First-principles data

A surface Si atom (bonded to 3 Si, and to N of the adsorbate; 0.2 Å below the adsorbate-free surface's top heavy atom) beside reacted Ta(NtBu)(NEt2)3 (split into C12H29N3Ta (on Si) and C4H10N (on Si)) on Si(100)-p(2×2) (clean, buckled dimers) (coverage 0.42 per nm²) was studied in r²SCAN+rVV10 (remark: other products may be lower), where its shortest bond length Si-Si equals 2.37 Å, its longest bond length Si-Si equals 2.44 Å and its bond length Si-N (to the adsorbate) equals 1.73 Å.